DFT results

TASK run on Si vacancy near the SiO2/4H-SiC(11-20) interface, in 4H-SiC, 3.8 Å from interface 1, site coordinated by 4 C (remark: one site in one model; a metastable level in HSE06; the defect moves or rebonds away from this site; the same calculation in HSE06 missed its lab check) finished: thermodynamic transition level ε(+1/-1) relative to the 4H-SiC valence band maximum = 1.38 eV